MoVS3Se (Pm, No. 6); rVV10; electronic DOS in a window of about ±0.2 eV centered on the Fermi energy: 0.554 states/eV per atom; VRH shear modulus G: 28.77 GPa; aggregate Young's modulus Y (VRH): 73.11 GPa; VRH Poisson's ratio: 0.271
Al5SiS4 (I4/m, No. 87); LDA; electronic DOS in a window of about ±0.2 eV centered on the Fermi energy: 0.252 states/eV per atom
WZrTe4 (Cmm2, No. 35); r2SCAN+rVV10; electronic DOS in a window of about ±0.2 eV centered on the Fermi energy: 0.460 states/eV per atom
MnV2S6 (C2/m, No. 12); rev-vdW-DF2; electronic DOS in a window of about ±0.2 eV centered on the Fermi energy: 0.348 states/eV per atom; spin polarisation near the Fermi level: -24.19 %; largest local magnetic moment (spin contribution): 1.327 μ_B